Within PBEsol, the Al2NiPt (100) surface (P21) (4.7 Å thick) is found to have a density of states within about 0.2 eV of the Fermi energy of 0.481 states/eV per atom.

Within LDA, a 2D form of Hg2AsI (R3m) (2L) is found to have a density of states within about 0.2 eV of the Fermi energy of 0.100 states/eV per atom.

Within LDA, the NiAs-type VP (10-10) surface (10.7 Å thick) is found to have a density of states within about 0.2 eV of the Fermi energy of 0.884 states/eV per atom.

Within LDA, W3V (Cmmm) is found to have a density of states within about 0.2 eV of the Fermi energy of 0.491 states/eV per atom and a ⟨vF⟩ of 6.163 10⁵ m/s.